Cd2PbO4 in C2/m by r2SCAN => hole eff. mass (directional harmonic avg.) 1.350 m_0